Calculated properties

Task: estimate the HSE06 at r2SCAN's lattice result for a nearest-neighbor Ca_La–H_i pair in rhombohedral perovskite lanthanum aluminate (C1-symmetric defect with net charge 0).
Answer: hydrogen–oxygen bond distance in the defect center 0.982 Å and d(H···O) from the defect H to the closest acceptor it faces 1.697 Å

Q: What does HSE06 at r2SCAN's lattice give for a nearest-neighbor Mg_Ti–H_i pair in anatase titanium dioxide (q = -1, point group C1, approximately Cs)?
A: The hydrogen–oxygen bond distance in the defect center is 0.969 Å and the d(H···O) from the defect H to the closest acceptor it faces is 2.114 Å.

Task: estimate the RPBE at r2SCAN's lattice result for a nearest-neighbor Ca_Y–H_i pair in cubic yttrium oxide [Ia-3] (C1-symmetric defect with net charge 0).
Answer: hydrogen–oxygen bond distance in the defect center 0.990 Å and d(H···O) from the defect H to the closest acceptor it faces 1.955 Å